Calculated properties

Formula & Symmetry & Method & Difference between the lowest direct and fundamental band gaps (E$_{dir}$ − E$_g$) in DD-r2SCANH [eV] \\
\hline
double perovskite Ba$_2$YSbO$_6$ & - & DD-r²SCANH with spin-orbit coupling & 0.00 \\
niobium trisulfide-I & - & DD-r²SCANH with spin-orbit coupling & 0.29 \\
lithium orthotantalate (Li$_3$TaO$_4$) & P2/c & DD-r²SCANH with spin-orbit coupling & 0.10 \\
Ga2SbP & I-42d & DD-r²SCANH with spin-orbit coupling & 0.03 \\
InNbO4 & P2/c & DD-r²SCANH with spin-orbit coupling & 0.15 \\
Tl5Ag3(P2S6)2 & C2/c & DD-r²SCANH with spin-orbit coupling & 0.05 \\
KBaBiWO6 & F-43m & DD-r²SCANH with spin-orbit coupling & 0.00 \\
K$_3$BiO$_3$ & I$\bar{4}$3m & DD-r²SCANH with spin-orbit coupling & 0.03 \\